Computed values

DFT-r2SCAN run on tetragonal lanthanum dicarbide (110) in I4/mmm, 5.5-Å-thick slab (remark: doubtful: it includes the strain energy of another functional's geometry) finished: surface energy per unit area = 0.64 J/m2
DFT-PBEsol run on NbTaC₂ (110) in P4/mmm, 8.9-Å-thick slab finished: surface energy per unit area = 1.79 J/m2
PBEsol+D3(BJ) run on SnCuAg₂ in P2₁/m finished: electronic DOS in a window of about ±0.2 eV centered on the Fermi energy = 0.264 states/eV per atom
DFT-PBEsol run on ScBiSTe₂, 2D form (remark: doubtful) finished: IP = 5.79 eV
SevenNet-l3i5 (machine-learned potential) run on Al₂NiPt (110) in P4/mmm, 8.4-Å-thick slab finished: surface energy per unit area = 1.26 J/m2
r²SCAN+rVV10 run on C15 HfW2 in Fd-3m, neutral W vacancy, 24-atom cell finished: electronic DOS in a window of about ±0.4 eV centered on the Fermi energy = 0.637 states/eV per atom
LAK run on Fe₂Mg₂Cl₂I₅Br, 2D form finished: IP = 5.35 eV
DFT-r2SCAN run on Co₂WVSi₂ in Pmc2₁ (remark: doubtful: it includes the strain energy of another functional's geometry) finished: formation energy per atom = -0.44 eV atom⁻¹
DFT-PBEsol run on TiZrHfN₃ in I4mm, neutral Hf-on-Ti antisite (Hf(Ti)), 30-atom supercell finished: average outward breathing displacement of the defect's nearest neighbours = 0.017 Å, maximum atomic displacement in the host lattice = 0.051 Å
DFT-PBEsol run on TiO2-II in Pbcn, Ga substituting for Ti, 12.5% Ga finished: net spin magnetization integrated over the cell = 0.930 μB, maximum atom-resolved spin moment = 0.122 μB
DFT-PBE run on alpha-cristobalite silica (100) in P4₁2₁2, 10.2-Å-thick slab finished: IP = 7.20 eV; vs lab value: SiO2 (amorphous): ionisation energy 9.4 eV
DFT-PBE run on rock salt zirconium carbide (110), 10.0-Å-thick slab finished: average nearest-neighbor distance ⟨dNN⟩ = 2.239 Å, distance between the top and bottom atomic planes of the slab = 8.092 Å, minimum atomic pair distance r_min = 2.191 Å
DFT-PBE run on Pb₂F₂ClBr in P4mm, neutral missing F atom (v(F)), 24-atom supercell finished: net spin magnetization integrated over the cell = 1 μB, maximum atom-resolved spin moment = 0.287 μB
optB88-vdW run on Sn₅Ge₅H₄, 2D form, H → F in the outermost H layer finished: E_vac − EF = 7.02 eV
DFT (LDA) run on AlGa₂PAs₂ (010) in Imm2, 12.0-Å-thick slab (remark: doubtful: it includes the strain energy of another functional's geometry) finished: surface energy per unit area = 0.81 J/m2
GLLB-SC run on Zn₂SSe in P3m1 finished: calculated Eg = 2.49 eV